Simulation summary

| Crystal | Symmetry | Functional | Remark | Formation energy per atom [eV per atom] | experimental value |
|---|---|---|---|---|---|
| Cu$_{3}$MgS$_{2}$Te$_{2}$ | #160 | r2SCAN | - | -0.5 | - |
| AgCu$_{2}$Hf$_{3}$ | #35 | PBEsol | - | -0.1 | - |
| B$_{5}$N$_{2}$P$_{2}$As | #119 | r2SCAN | - | -0.2 | - |
| ZnCu$_{2}$Sc$_{3}$ | #123 | HSE06 | - | -0.3 | - |
| SrTiPt2Al | I-4m2 | PBEsol+SOC | doubtful: it includes the strain energy of another functional's geometry | -0.8 | - |
| Au$_{4}$AgCa$_{2}$Sb$_{3}$ | #115 | r²SCAN+SOC | - | -0.5 | - |
| Pd3CuZn2 | P4/mmm | LAK | - | -0.4 | - |
| TaZrPb$_{2}$O$_{6}$ | #160 | HSE06 | - | -2.3 | - |
| RuZrSi$_{2}$ | #166 | PBEsol | - | -0.8 | - |
| Ag$_{2}$Nb$_{3}$ | #139 | r2SCAN | - | 0.1 | - |
| NbTaHf$_{2}$C$_{4}$ | #139 | r2SCAN | - | -0.9 | - |
| In$_{2}$ZnS$_{2}$Se$_{2}$ | #5 | PBEsol | - | -0.6 | - |
| BaMgAu2Al2 | P-3m1 | r²SCAN-L | - | -0.6 | - |
| hexagonal HfB$_{2}$ | - | RPA@r²SCAN | doubtful: it includes the strain energy of another functional's geometry | -1.0 | formation enthalpy = -336.6 kJ/mol (hexagonal, 298 K) |
| Ag$_{5}$Ti | #123 | LDA | doubtful: it includes the strain energy of another functional's geometry | 0.0 | - |
| BaSrZn4 | P6/mmm | SCAN | doubtful: it includes the strain energy of another functional's geometry | -0.2 | - |
| Mg$_{2}$B | #164 | PBEsol | - | -0.1 | - |
| Zn$_{3}$MgSeTe$_{2}$S | #6 | r²SCAN+rVV10 | - | -0.8 | - |
| Al$_{3}$Ga$_{2}$N$_{3}$P$_{2}$ | #160 | rVV10 | doubtful: it includes the strain energy of another functional's geometry | -0.6 | - |
| Sn$_{3}$Te$_{2}$Se | #164 | r2SCAN | - | -0.3 | - |
| YTaB4 | P6/mmm | PET-OMat-S (machine-learned potential) | - | -0.7 | - |
| LiRbO | #216 | vdW-DF-cx | - | -1.1 | - |
| RhNbSi | #216 | HSE06 | doubtful: it includes the strain energy of another functional's geometry | -0.9 | - |
| Pb$_{2}$AcNaSe$_{4}$ | #139 | PBEsol+SOC | doubtful: it includes the strain energy of another functional's geometry | -1.1 | - |
| Al$_{4}$SbBi$_{3}$ | #215 | LDA | - | 0.0 | - |
| TiW$_{4}$N$_{5}$ | #187 | r2SCAN | - | -0.6 | - |
| GaCuBeS$_{3}$ | #8 | PBEsol+D3(BJ) | - | -0.8 | - |
| In$_{10}$PN | #10 | r2SCAN | - | 0.1 | - |
| ZnMgSi$_{2}$Sb$_{3}$P | #1 | HSE06 | - | -0.1 | - |
| CuSnGe | #216 | HSE06 | - | 0.2 | - |
| Mo$_{3}$NiSe$_{8}$ | #148 | LDA | doubtful: it includes the strain energy of another functional's geometry | -0.2 | - |
| CrTi$_{2}$N | #166 | r²SCAN-L | doubtful: it includes the strain energy of another functional's geometry | -0.8 | - |